DFT results

transition-state theory on rev-vdW-DF2//r²SCAN+rVV10 (no better than guessing on published processes) run on amorphous MoO3 with 4.1 OH per nm² (a model of molybdenum's native oxide) versus amorphous SiO2 with 4.1 OH per nm², initial uptake of bis(cyclopentadienyl)dimethylhafnium with no inhibitor, precursor at 10 Pa (remark: this method missed its lab check on sticking probabilities; first steps on ideal surfaces, not a film's selectivity; one patch of a glass that a learned potential made; the slab has a lower form; this approach missed its lab check on selectivity; uptake on oxidised Mo may be too high) finished: log10 of the uptake rate on oxidised Mo over that on SiO2 (150 °C) = 0.0, log10 of the uptake rate on oxidised Mo over that on SiO2 (250 °C) = 0.1, log10 of the uptake rate on oxidised Mo over that on SiO2 (350 °C) = 0.4